{"compound": "Mg/Nb co-substituted HfO2 (monoclinic, P21/c) with cation fractions of 3.12% and 6.25%, respectively", "system": "no applied stress, one SQS realization with cell contents Hf29Nb2MgO64", "method": "r²SCAN+rVV10", "mean Born effective charge of Nb [e]": 6.16, "mean Born effective charge of Hf [e]": 5.16, "mean Born effective charge of Mg [e]": 2.39, "mean Born effective charge of O [e]": -2.57}